Task: estimate the r²SCAN result for Ru₇Nb₃O₂₀ in Pmmn, orthorhombic.
Answer: average volume per atom 10.9 A^3/atom

Task: estimate the r²SCAN+rVV10 result for Ti₄C₂Bi₃ in Immm, orthorhombic.
Answer: crystal density 7.81 g/cc, E_compound − E_competing phases 95 meV per atom, crystal binding energy relative to isolated atoms 5.25 eV/atom and density of states at the Fermi energy 0.49 per eV per atom

Q: What does r²SCAN+rVV10 give for Pb3O4 in P42/mbc?
A: The magnetization M is 0.00 μB/atom.

Task: estimate the r²SCAN result for TiSi in Cmcm, orthorhombic.
Answer: crystal density 4.27 g/cc, crystal binding energy relative to isolated atoms 5.47 eV/atom and density of states at the Fermi energy 0.309 per eV per atom
Measurements on TiSi (Pnma) find a density of 4.32 g/cm³ (X-ray).